Calculated properties

According to r2SCAN with HSE06 band edges, Sb on AlGaN<sub>2</sub>(0001) (remark: this method failed its lab check) has an n-type Schottky barrier height of 1.34 eV and a p-type Schottky barrier height of 2.84 eV.
At the DFT-HSE06 level, interfacial sulfur impurity on germanium lattice sites, NiGe(001) on Ge(001) (1.03×10¹⁴ per cm²) (remark: the Fermi level reaches a band edge; an idealized interface; the same calculation in r2SCAN failed its lab check) shows an electron SBH of 0.76 eV and a hole Schottky barrier height of -0.02 eV.
According to r2SCAN+rVV10 with HSE06 band edges, cubic RhSi(100) on top of spinel MgIn<sub>2</sub>S<sub>4</sub>(100) (remark: this method failed a lab check: a barrier's change between two metals on one substrate) has an n-type Schottky barrier height of 0.32 eV and a p-type Schottky barrier height of 2.41 eV.
At the r2SCAN+rVV10 with HSE06 band edges level, hexagonal Ti(10-10) on top of tetragonal BaTe<sub>2</sub>(100) (remark: this method failed a lab check: a barrier's change between two metals on one substrate) shows an n-type Schottky barrier height of 0.65 eV and a p-type Schottky barrier height of 0.43 eV.
At the r2SCAN+rVV10 with HSE06 band edges level, α2-Ti<sub>3</sub>Al(20-21) on top of tetragonal AlInAs<sub>2</sub>(100) [zincblende (110)] (remark: this method failed a lab check: a barrier's change between two metals on one substrate) shows an n-type Schottky barrier height of 0.36 eV and a p-type Schottky barrier height of 1.03 eV.
According to r2SCAN+rVV10 with HSE06 band edges, hexagonal NdGa<sub>2</sub>(10-11) on top of β-FeSi<sub>2</sub>(110) (remark: this method failed a lab check: a barrier's change between two metals on one substrate; 4f levels left out) has an n-type Schottky barrier height of 1.13 eV and a p-type Schottky barrier height of 0.49 eV.
At the r2SCAN with HSE06 band edges level, PdCu on CdZnTe2(001) (remark: this method failed its lab check) shows an n-type Schottky barrier height of 0.70 eV and a p-type Schottky barrier height of 0.78 eV.
According to DFT-r2SCAN, O substituting for As at the As-terminated ErAs(001)/GaAs(001) interface (1.56×10¹⁴ per cm²) (remark: the Fermi level reaches a band edge; a lone dopant may differ; an idealized interface; this method failed its lab check on Si and Ge) has an electron SBH of 0.96 eV and a hole Schottky barrier height of 0.00 eV.
At the r2SCAN+rVV10 with HSE06 band edges level, cubic RhSi(110) on top of orthorhombic LaYO<sub>3</sub>(100) (remark: this method failed a lab check: a barrier's change between two metals on one substrate) shows an n-type Schottky barrier height of 2.52 eV and a p-type Schottky barrier height of 3.83 eV.
According to r2SCAN with HSE06 band edges, Sc on 6H-SiC(000-1) (remark: this method failed its lab check) has an n-type Schottky barrier height of 0.80 eV and a p-type Schottky barrier height of 2.10 eV.
According to r2SCAN with HSE06 band edges, NbIr<sub>3</sub> on AlN(000-1) (remark: this method failed its lab check) has an n-type Schottky barrier height of 2.11 eV and a p-type Schottky barrier height of 3.50 eV.
At the r2SCAN+rVV10 with HSE06 band edges level, the single-layer HfS<sub>2</sub>/NiTe<sub>2</sub> interface (remark: this method failed a lab check: a barrier's change between two contacts, against spectra) shows an n-type Schottky barrier height of 0.288 eV and a p-type Schottky barrier height of 1.765 eV.
According to r2SCAN with HSE06 band edges, Ga on 6H-SiC(000-1) (remark: this method failed its lab check) has an n-type Schottky barrier height of 2.04 eV and a p-type Schottky barrier height of 0.87 eV.
According to r2SCAN with HSE06 band edges, LaPd<sub>5</sub> on 6H-SiC(000-1) (remark: this method failed its lab check) has an n-type Schottky barrier height of 1.13 eV and a p-type Schottky barrier height of 1.78 eV.
At the r2SCAN with HSE06 band edges level, VNi<sub>2</sub> on Ge(110) (remark: this method failed its lab check) shows an n-type Schottky barrier height of 0.57 eV and a p-type Schottky barrier height of 0.08 eV.
According to r2SCAN with HSE06 band edges, MgAu on InAlAs<sub>2</sub>(110) (remark: this method failed its lab check) has an n-type Schottky barrier height of 0.65 eV and a p-type Schottky barrier height of 0.71 eV.
According to r2SCAN with HSE06 band edges, Sc<sub>3</sub>RuC<sub>4</sub> on BeTe(110) (remark: this method failed its lab check) has an n-type Schottky barrier height of 1.43 eV and a p-type Schottky barrier height of 0.98 eV.
According to r2SCAN with hybrid band edges, the Si/a-Tb<sub>2</sub>O<sub>3</sub> interface (remark: a learned potential made the glass; this method failed its lab check; 4f levels left out) has a barrier height for electrons going from the semiconductor to the insulator of 1.455 eV and a barrier height for holes going from the semiconductor to the insulator of 2.587 eV.
At the r2SCAN with HSE06 band edges level, Sc<sub>5</sub>Si<sub>3</sub> on Si(001), with segregated W (remark: this method failed its lab check) shows an n-type Schottky barrier height of 0.24 eV and a p-type Schottky barrier height of 0.88 eV.
According to r2SCAN with hybrid band edges, the InP/a-Sc<sub>0.5</sub>Tb<sub>0.5</sub>O<sub>1.09</sub>N<sub>0.27</sub> interface (remark: a learned potential made the glass; this method failed its lab check; 4f levels left out) has a barrier height for electrons going from the semiconductor to the insulator of 1.985 eV and a barrier height for holes going from the semiconductor to the insulator of 0.758 eV.
At the r2SCAN with HSE06 band edges level, NiAs on AlGaN2(10-10) (remark: this method failed its lab check) shows an n-type Schottky barrier height of 1.75 eV and a p-type Schottky barrier height of 2.43 eV.
At the r2SCAN+rVV10 with HSE06 band edges level, orthorhombic VB(111) on top of trigonal CaMg<sub>2</sub>As<sub>2</sub>(10-11) (remark: this method failed a lab check: a barrier's change between two metals on one substrate) shows an n-type Schottky barrier height of 1.08 eV and a p-type Schottky barrier height of 0.76 eV.
At the r2SCAN with HSE06 band edges level, Nb<sub>3</sub>In on GaSb(001) (remark: this method failed its lab check) shows an n-type Schottky barrier height of 0.45 eV and a p-type Schottky barrier height of 0.09 eV.
At the r2SCAN+rVV10 with HSE06 band edges level, W(110) on HfSiO4(101) (zircon structure) shows an n-type Schottky barrier height of 2.94 eV.
At the r2SCAN+rVV10 with HSE06 band edges level, hexagonal C(0001) on top of orthorhombic BaGeO<sub>3</sub>(001) (remark: this method failed a lab check: a barrier's change between two metals on one substrate) shows an n-type Schottky barrier height of 3.34 eV and a p-type Schottky barrier height of 2.16 eV.
According to r2SCAN with HSE06 band edges, YC<sub>2</sub> on c-BN(110) (remark: this method failed its lab check) has an n-type Schottky barrier height of 2.54 eV and a p-type Schottky barrier height of 3.25 eV.
According to r2SCAN+rVV10 with HSE06 band edges, R-3m Bi(0001) on I-42d AgGaS2(110) (remark: this method failed a lab check: a barrier's change between two metals on one substrate) has an n-type Schottky barrier height of 0.87 eV and a p-type Schottky barrier height of 1.40 eV.
According to r2SCAN+rVV10 with HSE06 band edges, cubic La(111) on top of orthorhombic Cu<sub>2</sub>CdGeS<sub>4</sub>(010) (remark: this method failed a lab check: a barrier's change between two metals on one substrate) has an n-type Schottky barrier height of 0.42 eV and a p-type Schottky barrier height of 1.27 eV.
At the DFT-HSE06 level, substitutional Mo on the Ti site at the TiSi(101)/Si(001) interface (1.69×10¹⁴ per cm²) (remark: an idealized interface; the same calculation in r2SCAN failed its lab check) shows an electron SBH of 0.52 eV and a hole Schottky barrier height of 0.64 eV.
According to r2SCAN+rVV10 with HSE06 band edges, hexagonal AuSn(10-11) on top of cubic MgSe<sub>2</sub>(100) (remark: this method failed a lab check: a barrier's change between two metals on one substrate) has an n-type Schottky barrier height of 1.10 eV and a p-type Schottky barrier height of 1.57 eV.
According to r2SCAN+rVV10 with HSE06 band edges, rutile IrO<sub>2</sub>(110) on top of vacancy-ordered double perovskite Cs<sub>2</sub>ZrCl<sub>6</sub>(100) (remark: this method failed a lab check: a barrier's change between two metals on one substrate) has an n-type Schottky barrier height of 1.49 eV and a p-type Schottky barrier height of 3.43 eV.
According to r2SCAN with HSE06 band edges, TiOs on β-Ga<sub>2</sub>O<sub>3</sub>(100) (remark: this method failed its lab check) has an n-type Schottky barrier height of 0.01 eV and a p-type Schottky barrier height of 4.17 eV.